DFT results

At the PBEsol level, WVC₂ in P31m (constrained to the WTiC₂ lattice) shows a room-temperature resistivity of 55.3 μΩ·cm. According to DD-RSH-CAM, K₂HfCl₄Br₂ in I4/m (constrained to the Rb₂HfCl₄Br₂ lattice) has a calculated energy band gap of 6.99 eV. According to HSE06, GaB₂P₃ in P3m1 (remark: without LO-TO splitting) has a top zone-centre optical mode of 786 cm-1. At the PET-MAD-S 1.6 (machine-learned potential) level, BaSrF2 in R-3m (+1.5% biaxial strain in the (0001) plane) (remark: without LO-TO splitting) shows a top zone-centre optical mode of 278 cm-1. At the HSE06 level, LaInOTe₂ in Aem2 shows an atomic volume of 26.8 Å^3/atom. According to r2SCAN+D3(BJ), SiP in P-3m1 (-0.5% biaxial strain in the (0001) plane) has a total energy per atom referenced to zero strain of 0.697 meV atom⁻¹ and an average in-plane stress (σ_xx + σ_yy)/2 (tensile > 0) of -1.073 GPa. According to r2SCAN-L, K₃Ag₃P₂ in R-3m has an effective mass of electrons of 0.32 m₀. According to r²SCAN, Pb₂Sn₂Se₃Te in Cm has a hole effective mass (harmonic mean over directions) of 0.180 m₀ and a highest zone-center phonon frequency of the computed cell of 141.5 cm-1.